Task: estimate the DD-PBE0 on HSE06 geometries result for a substitutional Mg impurity at the Si site (Mg_Si) in beta-silicon nitride (charge 0, spin 1, about Cs symmetry, nucleus: Mg with 4 N at 1.91 to 2.02 Å, part of the defect, 1.98 Å from the atom with the most spin) (remark: the isotropic part lacks core polarization).
Answer: ²⁵Mg isotropic hyperfine coupling constant 3.06 MHz and b(²⁵Mg) = (A∥ − a)/2 -0.10 MHz

Task: estimate the DFT-HSE06 result for a B–vacancy defect pair (B_Ga–V_Ga) in wurtzite gallium nitride (space group P6_3mc) (charge -1, spin 1, about C1 symmetry, nucleus: N with 1 B at 1.60 Å and 2 Ga at 1.99 to 2.00 Å, with the most spin).
Answer: p contribution to the site's PAW-sphere spin magnetisation 0.550 electrons

Q: What does rev-vdW-DF2 give for the band of the antisymmetric deformation of CH3 bonded to N (4 modes per cell) at the reacting site before the step O-H* + O-SiMe2(NMe2)* → (O)2SiMe2* + HNMe2 (earlier: SiMe2(NMe2)2 binds at O-H and loses NMe2 as HNMe2) on amorphous SiO2 slab bearing 4.1 OH per square nanometer of surface (supercell cross-section 1.5 nm²) (remark: not checked against measurements; one small patch, and a learned potential made the glass)?
A: The per-cell infrared absorption intensity for light polarized normal to the surface is 6.8 km/mol.

Q: What does HSE06+D3(BJ)//r2SCAN+rVV10 give for a 4-atom Ti cluster on single-layer hexagonal BN (lowest-energy structure found, unreacted with the surface) (remark: the same calculation in r2SCAN+rVV10 missed its lab check)?
A: The energy gain per atom on clustering of isolated adatoms (positive if clustering is favorable) is 1.41 eV, the Eb/n relative to isolated gas-phase atoms (positive = bound) is 2.08 eV and the fragmentation energy into adsorbed clusters of 2 and 2 atoms is 3.67 eV.

Q: What does r2SCAN ΔSCF on r2SCAN+rVV10 geometries give for a Cl atom (bonded to 2 Al of the surface) of reacted HfCl4 (split into Cl3Hf (on F and O) and Cl (on Al)) on amorphous Al2O3 with 7.2 F atoms/nm² (coverage = 0.90/nm2) (remark: not checked against measurements; one small patch, and a learned potential made the glass; the surface is metastable, as it has a lower form; other products may be lower)?
A: The Cl 2p3/2 binding energy shift relative to Cl bonded to Hf in gas-phase HfCl4 is -0.34 eV, the Cl 2p3/2 BE shift, initial-state part (reference: Cl bonded to Hf in gas-phase HfCl4) is 0.43 eV and the final-state component ΔE_final of the Cl 2p3/2 shift from Cl bonded to Hf in HfCl4 gas is -0.77 eV.

Task: estimate the DFT-r2SCAN result for Zn at the coincidence interface of Cu(111) with Ta-terminated trigonal Ta2N(0001) (one solute atom per 0.72 nm², matched at 13:9 surface cells, rotated by 13.9°, Ta2N strained by -1.2% and -1.2%) (remark: this method missed its lab check; an idealized interface, with no sites tried inside the Ta2N; the conductor would break within itself first).
Answer: change in Griffith work of interfacial separation per solute atom (Rice-Wang, negative if embrittling), solute on the copper fracture surface -0.19 eV and solute-induced change in work of separation, with the solute on the Cu side after fracture -0.04 J/m2

Task: estimate the r2SCAN+rVV10 result for the reaction C2H2(g) → C2H2* (addition to dangling bonds; one C atom bonds to each site) at the two atoms of one dimer (bare Si and bare Si) on hydrogen-passivated (2×1) reconstruction of the silicon (001) surface, outside the reaction site (periodic surface cell, 2.36 nm²).
Answer: newly formed C-Si bond length in the product (shorter of two) 1.90 Å and length of the longer of the two newly formed C–Si bonds in the product 1.90 Å

Q: What does HSE06 on r2SCAN geometries give for an O atom (bonded to 3 In at 2.02 to 2.09 Å) in amorphous 3:1:1 indium-gallium-zinc oxide (pristine, quenched model 4) (remark: such values missed their lab check; a learned potential made the glass)?
A: The ¹⁷O quadrupole coupling C_Q (eQV_zz/h) is 4.39 MHz.

Task: estimate the r2SCAN-D4/SMD//B3LYP-D4 result for the aqueous cleavage of the Ge-H bond of GeH(GeH3)2-H (a cluster model of germanium) by OH⁻ (1 further explicit water, etchant at 1 mol/L, an alternative to the lowest path found, direct path with no adduct) (remark: this method missed its lab check; with so few waters the separated reactants lie too high, so the etchant seems too reactive; ωB97M-V's barriers for Ge and SiGe are far above those from measured etch rates).
Answer: Gibbs energy of activation at 25 °C taken as the largest increase from the reactants or any preceding minimum 98.7 kJ mol⁻¹

Task: estimate the r2SCAN on r2SCAN+rVV10 geometries result for a free-standing (111) slab of polar orthorhombic (Pca21) HfO2 with 8 cation layers (P ∥ c, 4 H2O(ads) per face and 1 H⁺ transferred (+ face → − face) per 45 Å² cell) (remark: not checked against measurements).
Answer: surface energy (mean of both faces, relative to the crystal and free H2O at 0 K) -0.33 J/m2, ΔE vs. bulk m-phase (P21/c) and free H2O at 0 K 3.8 meV per cation, ΔE_bulk of the parent phase relative to the m-phase (P21/c) 61.7 meV per cation and reaction energy ΔE_rxn for H2O uptake (per cell, bare-film reference, negative if downhill) -10.881 eV

Task: estimate the LAK on r2SCAN geometries result for an O atom (bonded to 3 Ga; 2.79 Å from the defect) at an O vacancy (charge +2; the missing O was bonded to 4 Ga; nearest metals Ga at 2.1 Å, Ga at 2.1 Å, Ga at 2.1 Å, Ga at 2.2 Å and Ga at 3.3 Å) in amorphous In-Ga oxide (In:Ga = 1:2) (remark: such values missed their lab check; a learned potential made the glass).
Answer: ¹⁷O quadrupole coupling C_Q (eQV_zz/h) 6.55 MHz

Task: estimate the rev-vdW-DF2 result for SiBrCl adsorbed on Si-terminated C49-TiSi2(021) (axes a < c < b) (remark: some starts fell apart, so it may be short-lived).
Answer: adsorbate net charge from Bader charge analysis -0.20 e, work function change upon adsorption at one adsorbate per 1.36 nm² 0.15 eV and harmonic ν_max of the adsorbate 486 cm^-1

Task: estimate the PBEsol on HSE06 geometries result for Fe in an interstitial position (Fe_i) in 4H-silicon carbide (space group P6_3mc) (4H polytype, charge +1, spin 3/2, about C3v symmetry, nucleus: Si with 4 C at 1.81 to 2.01 Å and 1 Fe at 2.15 Å, 2.15 Å from the atom with the most spin, mean of 3 alike) (remark: the isotropic part lacks core polarization).
Answer: ²⁹Si Fermi contact term 7.42 MHz and anisotropic ²⁹Si hyperfine constant b (A∥ = a + 2b) -0.92 MHz

Q: What does RPBE give for interstitial H at the Σ5 (210)[001] symmetric tilt grain boundary in L12 Al3Sc (0.89 solute atoms per nm²) (remark: not checked against measurements)?
A: The E_seg at the most stable site vs. the same site type in bulk Al3Sc (negative if bound) is -0.45 eV.

Q: What does PBEsol on r2SCAN+rVV10 geometries give for a shorted capacitor of tetragonal (P4mm) KNbO3 (001) between SrO-ended SrMoO3(001) electrodes (17 cation planes thick, ending in NbO2, cubic perovskite SrMoO3 strained to fit the film, abrupt single-domain model) (remark: the same calculation in HSE06 missed its lab check; sensitive to the k-mesh; carriers spilled into the film in r2SCAN+rVV10, so barriers and fields reflect a pinned band edge, not the interface; rough, as the potential in the film isn't linear)?
A: The electron barrier Φe at the interface with negative bound polarization charge is -0.41 eV, the electron barrier height for polarization directed toward the interface is -0.41 eV, the p-type Schottky barrier with polarisation pointing away from the interface is 1.93 eV and the Schottky barrier for holes ΦBp (P toward the contact) is 1.94 eV.

Task: estimate the B3LYP-D4/C-PCM result for the second intermediate in the aqueous cleavage of the Si-N bond of Si(NH2)3-NH2 (a cluster model of silicon nitride) by F⁻ with NH4⁺ (3 further explicit waters, etchant at 1 mol/L, its parts already together, associative path; at this point: adduct).
Answer: Si–N(leaving group) distance 1.992 Å, Si-F bond length (entering group) 1.722 Å and new bond–leaving group bond angle 179 deg